Sc3RuGa3Ge2 in P31m, #157 | OFR2 | mean density of states in a window of roughly ±0.4 eV centred on EF: 0.291 states/eV per atom